Ba2GaBi5 (space group I4mm, tetragonal), Bi-site Sb (12-fold site), site fraction 1/20
functional: PBEsol
remark: doubtful
density of states N(E) averaged over approximately E_F ± 0.4 eV: 0.467 states/eV per atom